DFT results

Crystal; Space group; Case; Theory; Remark; Electron affinity [eV]
orthorhombic lanthanum niobium oxide (La3NbO7); Cmcm; (1 1 0) surface plane, half a layer of O termination above O, from the bulk band edges; DFT-r2SCAN; -; 2.34
monoclinic IrSiSe; P21/c; (1 0 0) surface plane, Se termination above Ir, from the bulk band edges; DFT-HSE06; -; 4.17
monoclinic nickel vanadium sulfide (NiV4S8); C2/m; (2 0 -1) surface plane, Ni termination above S, 2 S, S and V, from the bulk band edges; DFT-r2SCAN; -; 4.32
monoclinic Zn3Te2Se; Cc; (1 0 1) surface plane, Zn termination above ZnTe2Se, from the bulk band edges; DFT-HSE06; -; 3.54
triclinic CaSi2B2O8; P-1; (1 0 0) surface plane, O termination above SiO, from the bulk band edges; DFT-HSE06; -; 0.92
Ba4Ir3TaO12; R-3m; (10-14) surface, ending in half a plane of Ba2O2 over Ir, from the bulk band edges; DFT-HSE06; -; 2.43
Ba2PdO3; Immm; (110) surface, ending in Ba2PdO2 over O, from the bulk band edges; DFT-r2SCAN; -; 2.57
monoclinic NiWO4; -; (1 1 0) surface plane, O termination above O, from the bulk band edges; DFT-HSE06; -; 5.24
tetragonal strontium calcium telluride (Sr4CaTe5); I4/mmm; (0 0 1) surface plane, SrTe termination above SrTe and CaTe, from the bulk band edges; r2SCAN+rVV10; -; 2.64
orthorhombic Sr-Ca-Sn compound SrCaSn; Pnma; (1 0 1) surface plane, SrSn termination above Sr, from the bulk band edges; DFT-HSE06; -; 2.45
Ca4Mg[B4O6(OH)6](CO3)2; C2/m; (110) surface, ending in O over H, from the bulk band edges; r2SCAN+rVV10; -; 0.70
KEuPdO3; C2/m; (001) surface, ending in K over O, from the bulk band edges; DFT-r2SCAN; -; 2.25
K2NaInSb2; Cmce; (110) surface, ending in K over Sb and Na, from the bulk band edges; DFT-HSE06; -; 2.61
tetragonal YCuOSe; P4/nmm; (1 0 1) surface plane, Se termination above CuO, from the bulk band edges; DFT-r2SCAN; -; 3.20
Na2LiBe2F7; P-421m; (110) surface, ending in Na over 2 F, from the bulk band edges; DFT-r2SCAN; -; 0.79
vacancy-ordered double perovskite Rb2ZrCl6; Fm-3m; (110) surface, ending in half a plane of Cl over Rb2ZrCl2, from the bulk band edges; r2SCAN+rVV10; -; 3.70
orthorhombic hafnium titanium oxide (HfTiO4); Cmmm; (0 1 0) surface plane, O termination above HfTiO2, from the bulk band edges; DFT-HSE06; -; 4.50
monoclinic gallium aluminum nitride (GaAl7N8); Cm; (0 0 1) surface plane, Al2N2 termination above Al2N2 and Al2N2, from the bulk band edges; DFT-r2SCAN; -; 1.69
orthorhombic barium chromium oxide (BaCrO4); Pnma; (1 0 0) surface plane, BaO termination above O, from the bulk band edges; DFT-r2SCAN; -; 2.85
hexagonal barium arsenide (Ba5As3); P63/mcm; (10-11) surface plane, Ba termination above As, from the bulk band edges; DFT-HSE06; -; 2.34
hexagonal WSi2; P6222; (10-10) surface plane, half a layer of W termination above 2 Si, from the bulk band edges; DFT-HSE06; -; 3.55
kyanite-type Al2GeO5; -; (0 1 0) surface plane, Al2O4 termination above AlGe2O4, from the bulk band edges; DFT-HSE06; -; 2.19
trigonal SrSiTeO6; P312; (11-20) surface plane, O termination above O and O, from the bulk band edges; DFT-HSE06; -; 3.41
rhombohedral barium yttrium tungsten oxide (Ba6Y2W3O18); R-3m; (0001) surface plane, Ba termination above 3 O, from the bulk band edges; DFT-r2SCAN; -; 1.88
chalcopyrite BeSnAs2; -; (1 0 1) surface plane, Sn termination above As, from the bulk band edges; DFT-r2SCAN; -; 3.99
cubic Cs3SbO3; P213; (1 0 0) surface plane, O termination above Cs, SbO and O, from the bulk band edges; DFT-HSE06; -; 0.63
monoclinic V3O5F3; Cc; (0 1 0) surface plane, F termination above F and 2 O, from the bulk band edges; r2SCAN+U; -; 6.43
C10H12CuN4O4; P21/c; (010) surface, ending in H over C, H, C, H, C and N, from the bulk band edges; r2SCAN+rVV10; -; 2.82
rhombohedral barium rhodium oxide (Ba4RhO6); R-3c; (10-11) surface plane, half a layer of Ba termination above 2 O, from the bulk band edges; DFT-r2SCAN; The ionisation energy lies outside the usual range, so it may be wrong; 3.74
tetragonal La2Zn2SbAsO2; P4mm; (1 0 0) surface plane, LaZnAsO termination above LaZnSbO, from the bulk band edges; DFT-r2SCAN; -; 2.75
monoclinic BaSr(O2)2; C2/m; (0 0 1) surface plane, O termination above Ba, from the bulk band edges; DFT-HSE06; -; -0.80
monoclinic Li2Mn(SO4)2; -; (0 1 1) surface plane, O termination above Li, O, S and O, from the bulk band edges; DFT-HSE06; -; 1.63